Relaxed structures from a DFT study of the aqueous cleavage of the Si-N bond of SiF3-N(SiH3)2 (a cluster model of silicon nitride) by F⁻; 2 further explicit waters

They can include metastable forms and fragments. Learned potentials proposed many of the starting structures.

The reactants' complex (4 F, 10 H, 1 N, 2 O and 3 Si atoms, charge -1, singlet), relaxed in B3LYP-D4 in a continuum of water:
20
pbc="F F F"
F 1.191 2.206 2.047
Si 0.133 1.328 1.242
F -0.229 2.227 -0.021
F -1.168 1.253 2.154
N 0.682 -0.211 0.873
Si 2.147 -0.448 -0.099
Si -0.085 -1.676 1.512
F -1.389 -0.59 -2.292
O 0.282 1.222 -2.942
O -2.987 0.375 -0.558
H 3.171 -1.137 0.719
H 1.835 -1.265 -1.29
H 2.622 0.899 -0.488
H 0.688 -2.804 0.946
H -0.007 -1.693 2.991
H -1.5 -1.749 1.088
H -2.974 -0.229 0.198
H -0.374 0.505 -2.673
H 0.31 1.821 -2.183
H -2.348 -0.03 -1.225

The products' complex (4 F, 10 H, 1 N, 2 O and 3 Si atoms, charge -1, singlet), relaxed in B3LYP-D4 in a continuum of water:
20
pbc="F F F"
F 0.969 -1.526 -0.601
Si 1.498 -0.26 -1.606
F 1.04 -1.138 -2.914
F 2.065 0.954 -2.635
N -1.156 -0.222 1.257
Si -2.154 -1.343 0.368
Si 0.085 -0.612 2.419
F 3.026 -0.492 -1.057
O 0.472 0.824 -0.886
O 0.388 3.542 -1.218
H -1.642 -2.712 0.595
H -2.139 -1.042 -1.086
H -3.564 -1.258 0.83
H -0.339 -0.203 3.783
H 0.314 -2.073 2.39
H 1.354 0.095 2.112
H -1.613 0.679 1.435
H -0.083 0.465 -0.155
H 1.037 3.76 -1.903
H 0.442 2.561 -1.127

An intermediate (4 F, 10 H, 1 N, 2 O and 3 Si atoms, charge -1, singlet), relaxed in B3LYP-D4 in a continuum of water:
20
pbc="F F F"
F -0.87 -1.65 -0.144
Si 0.208 -0.459 -0.504
F 1.227 -1.619 -1.207
F -0.912 0.68 0.146
N 1.436 0.056 0.608
Si 1.099 1.354 1.735
Si 2.996 -0.739 0.577
F -0.015 0.228 -1.974
O -3.46 -1.623 -1.519
O -3.384 1.139 -0.978
H 0.762 2.629 1.057
H 0.023 1.016 2.698
H 2.335 1.59 2.522
H 3.831 -0.121 1.637
H 2.907 -2.188 0.879
H 3.712 -0.554 -0.709
H -3.513 -0.649 -1.389
H -2.624 -1.859 -1.085
H -3.268 1.686 -1.769
H -2.491 1.081 -0.58

An intermediate (4 F, 10 H, 1 N, 2 O and 3 Si atoms, charge -1, singlet), relaxed in B3LYP-D4 in a continuum of water:
20
pbc="F F F"
F 0.866 1.926 -0.499
Si 0.276 1.038 0.838
F -0.235 2.434 1.632
F 1.812 1.122 1.555
N 0.993 -0.66 -0.099
Si -0.343 -1.757 -0.61
Si 2.189 -0.302 -1.395
F -0.245 0.02 2.08
O -1.233 0.764 0.012
O -3.582 0.525 1.302
H 0.311 -3.063 -0.89
H -0.918 -1.264 -1.876
H -1.333 -1.962 0.457
H 2.792 -1.602 -1.786
H 1.476 0.251 -2.561
H 3.254 0.582 -0.891
H -2.703 0.631 0.85
H -1.321 1.287 -0.796
H 1.508 -1.14 0.652
H -3.564 1.168 2.025

An intermediate (4 F, 10 H, 1 N, 2 O and 3 Si atoms, charge -1, singlet), relaxed in B3LYP-D4 in a continuum of water:
20
pbc="F F F"
F 1.687 -0.796 -2.309
Si 0.323 -0.99 -1.335
F 1.027 -2.277 -0.471
F -0.349 -2.125 -2.413
N 0.801 0.182 -0.033
Si 0.644 1.87 -0.342
Si 1.469 -0.421 1.437
F -0.529 0.241 -2.159
O -1.335 -1.358 -0.321
O -2.48 0.54 1.137
H -0.762 2.369 -0.333
H 1.344 2.627 0.733
H 1.252 2.304 -1.626
H 2.813 -1.046 1.295
H 0.593 -1.403 2.129
H 1.643 0.716 2.384
H -1.733 -0.613 0.218
H -2.044 -1.728 -0.871
H -2.176 0.496 2.058
H -2.188 1.413 0.824
